We ran r2SCAN on monoclinic HfSi₂O₆ in C2/c, No. 15 and found that its surface oxygen vacancy formation energy is 6.09 eV.
We ran r²SCAN+U on monoclinic CaV₃O₈ in C2/m, No. 12 (element: O, face: (1 1 -2)) and found that its surface oxygen vacancy formation energy is 2.66 eV.